Calculated properties

rev-vdW-DF2 gives the reaction MoCl2* → MoCl* + Cl* on Mo(110) precovered with 7.1 Cl per nm² (1.12 nm² cell) (remark: the saddle has no imaginary mode on a rigid slab; the layer rearranges into a higher form than its reference, and a lower one may exist) a Mo-Cl distance in the transition state (breaking bond) of 3.04 Å, a net Bader charge on the adsorbate in the transition state of -0.57 e and a zero-point correction to the forward barrier of -0.01 eV.